Compound; Space group; System; Functional; Result
rhombohedral AsPSe3; R3; -; r2SCAN; E_form 0.0 eV/atom
monoclinic Na3YIn2O6; C2/m; -; a calculation of effective masses (r2SCAN on HSE06's structure, without spin-orbit coupling); "average effective mass of holes 4.22 m_e; m*_DOS,e 0.35 m_e; electron effective mass in the lightest direction 0.33 m_e; maximum directional electron effective mass 0.43 m_e; interband spacing to the next-higher band at the electron band edge 3.68 eV; hole DOS mass 8.32 m_e"
monoclinic NbOCl2; C2; gap: HSE06, wavelength: 420, thickness: 500; r2SCAN+rVV10; calculated EP at the smallest direct gap 0.00 eV
tetragonal K2Na(BF4)F2; I-42m; -; r2SCAN; decomposition energy ΔEd (compound minus competing phases) 56 meV/atom